Q: What does DFT-PBEsol give for a Hf-on-W substitution (site 1 of 2) in monoclinic W3MoSi8 (space group P2/m, no. 10) (substituted fraction x = 1/6)?
A: The a-axis lattice constant is 4.556 Å, the b-axis length is 4.547 Å, the length of lattice vector c is 7.880 Å, the ⟨d⟩ from the doped site to its 10 NNs is 2.652 Å and the relative change in mean atomic volume is 1.992 %.